1. Cr15Sb [#141], distant dopant pair: HSE06 density of states within about 0.4 eV of the Fermi level 0.539 states/eV per atom
2. BaGaAl [#156], neutral Al vacancy, cell size N_atoms = 54: r²SCAN+SOC density of states within about 0.4 eV of the Fermi level 0.581 states/eV per atom
3. Zr2Zn3Ga3 [Pmmm]: PBEsol density of states within about 0.4 eV of the Fermi level 0.260 states/eV per atom
4. Ta2Ni3Zn [#194]: r2SCAN density of states within about 0.4 eV of the Fermi level 1.027 states/eV per atom
5. Pd2CdIn5 [#38]: N12 (remark: doubtful: it relaxed to a cell whose proportions differ from the given one's by over 8%) density of states within about 0.4 eV of the Fermi level 0.317 states/eV per atom, energy of mixing from PdIn3 and PdCd3 in the Cmcm structure -11.60 meV/atom
6. YZrB4 [P6/mmm], neutral Zr-on-Y antisite, 24-atom cell: OFR2 density of states within about 0.4 eV of the Fermi level 0.190 states/eV per atom
7. Ag12In6Sn [#148], neutral In vacancy, cell size N_atoms = 38: r²SCAN+D3(BJ) density of states within about 0.4 eV of the Fermi level 0.328 states/eV per atom
8. Ca6Pt2Au [P-31m]: r²SCAN+rVV10 density of states within about 0.4 eV of the Fermi level 0.494 states/eV per atom